Simulation summary

Task: estimate the LC-ωPBE-D3(BJ)/SMD//B3LYP-D4 result for In–N bond cleavage in In(OH)F(H2O)-NHIn(OH)2(H2O) (a cluster model of InN) by F⁻ in aqueous solution (3 additional explicit waters, etchant concentration 1 mol/L, via initial coordination of the entering group to the metal) (remark: this method missed its lab check; the metal has fewer neighbors than in many solids, so may react far more easily than its film; the metal may hold too few waters; ωB97M-V's barriers on metals are below measured ones; forms with a further bridge, which can be much lower, were left out).
Answer: Gibbs energy barrier at 25 °C (largest rise from the reactants or any minimum reached first) 66.7 kJ/mol and log10 of the Eyring rate per bond in s⁻¹ (25 °C, 1 mol/L of etchant) 1.1